compound, space group, system, method, result
Au₂BaCu₂Ni₂Sn₂Zn, P6̄m2, -, r2SCAN, formation energy per atom -0.11 eV per atom
La₃Ta₂Zr₅, Pmmn, -, r2SCAN, formation energy per atom 0.07 eV per atom
AuBiRb₂, Cmcm, (110) face, r2SCAN+rVV10, surface energy γ 0.36 J m-2
FeO₆RhS, P2/c, -, r2SCAN+U+rVV10, cell volume per atom 10.5 Å³ per atom
CoInLaO₅, P2₁/c, -, r2SCAN+U, net magnetic moment μ 0.00 Bohr magnetons per atom
F₂MoO₄Ti, Pm, -, r2SCAN+rVV10, net magnetic moment μ 0.00 Bohr magnetons per atom
GeC, P21/m, -, r2SCAN+rVV10, cell volume per atom 16.3 Å³ per atom
Fe₆InO₁₈Rh₅, P3, -, r2SCAN+U, shear modulus of elasticity 81 GPa; Young's modulus 216 GPa
AsFeNi, P4/nmm, -, r2SCAN, shear modulus of elasticity 38 GPa; Young's modulus 105 GPa
HfNbSi₂, P2₁/c, -, "PET-MAD, harmonic, on a structure that the potential relaxed and DFT didn't", "frequency of the softest zone-centre optic mode with a machine-learning interatomic potential (negative when imaginary) 38 1/cm; highest Γ-point phonon frequency without LO-TO splitting (machine-learning potential) 438 1/cm; lowest phonon frequency at cell-doubling wavevectors from a machine-learning potential (negative if imaginary) 20 1/cm; largest imaginary phonon frequency from a machine-learning potential (given as negative, 0 if none) 0 1/cm; MLIP maximum phonon frequency 438 1/cm; average vibrational frequency calculated with a machine-learned force field 233 1/cm"
Hf₃O₈Pb, P4̄2m, (112) face, r2SCAN, surface energy γ 1.17 J m-2
As₂GeHgSn, Imma, (107) face, r2SCAN+rVV10, electron work function 4.87 eV
BiF₆RbTl, P2₁/c, start: HSE06, GW (G0W0@HSE06), theoretical VBM–CBM gap 4.75 eV
In₂Zr, I4₁/amd, -, the RPA on formation and cohesion (on r2SCAN's orbitals), RPA cohesive energy 4.00 eV per atom
LuRu₄Sn₂V, P4/mmm, (112) face, r2SCAN, electron work function 4.17 eV
BiCaNa, P4/nmm, -, the relaxation of a second structure type (r2SCAN), change in DFT band gap on going to the half-Heusler structure 0.80 eV; volume difference of the half-Heusler phase relative to the original structure 13.4 %
ZrTiVMn3, R3m, (20-25) surface, r2SCAN, surface energy γ 2.23 J m-2
Co₂GaMg, Fm3̄m, -, r2SCAN, shear modulus of elasticity 78 GPa; Young's modulus 185 GPa
As₄Ba₃GaNa₃, P6₃mc, -, r2SCAN, formation energy per atom -0.99 eV per atom
Al₅PSb₄, Cc, -, r2SCAN+rVV10, calculated density 3.99 g/cm^3; energy relative to competing phases 31 meV atom⁻¹; crystal binding energy relative to isolated atoms 3.65 eV per atom
MgVCr2C2, P63/mmc, -, r2SCAN, net magnetic moment μ 0.00 Bohr magnetons per atom
cesium metaborate, I4/mcm, (100) face, r2SCAN, surface energy γ 0.20 J m-2
InMoO₃, P2₁/c, -, r2SCAN, formation energy per atom -1.81 eV per atom
Co₂Li₂Na₂NiO₁₁W₂, C2, -, r2SCAN+U, calculated density 4.81 g/cm^3; energy relative to competing phases 103 meV atom⁻¹
Ca₂O₇Ru₂, Fd3̄m, -, r2SCAN, calculated density 4.94 g/cm^3; energy relative to competing phases 9 meV atom⁻¹; crystal binding energy relative to isolated atoms 5.31 eV per atom
BrGdI, R3m, -, "r2SCAN+rVV10 fit to orders, Monte Carlo", TC from Jij fitted to energies of spin configurations 324 K
Ca₃Ge₄O₁₈Sr₃Ti₂, P1, -, r2SCAN, calculated density 5.31 g/cm^3; energy relative to competing phases 47 meV atom⁻¹; crystal binding energy relative to isolated atoms 5.69 eV per atom
Al₈CoFe₄Pd₃, I4/mmm, -, r2SCAN+rVV10, K0 150 GPa
LaO₃, Cmcm, (041) face, r2SCAN, surface energy γ 0.73 J m-2
NiFe2Cl6, C2/c, -, r2SCAN+U+rVV10, formation energy per atom -1.05 eV per atom
Cr2WSe5, P-3, -, r2SCAN+rVV10, cell volume per atom 20.7 Å³ per atom
Cs₂InScSn₃, Pnma, (001) face, r2SCAN, surface energy γ 0.11 J m-2